When SrHgGeS4 (Ama2) is calculated with r2SCAN+rVV10, the Hg-site V<sub>zz</sub> is -27.7 ×10²¹ V/m² and the Hg quadrupolar asymmetry parameter η<sub>Q</sub> is 0.35. We ran r²SCAN on SrCaPt (Pnma) and found that its Pt-site V<sub>zz</sub> is -4.30 ×10²¹ V/m² and its Pt quadrupolar asymmetry parameter η<sub>Q</sub> is 0.99.